First-principles data

1. KAgNaIrH₆ (F4̄3m): AK13 average electronic part of the relative permittivity 3.537, zero-frequency electronic refractive index (directional average) 1.881, double refraction (n_e − n_o) 0.000